Computed values

Task: estimate the WC result for rhombohedral TiSn3S8 (R-3m, No. 166).
Answer: computed bandgap energy 0.5 eV

Task: estimate the BEEF-vdW result for PbTiO3 (Imma).
Answer: computed bandgap energy 1.6 eV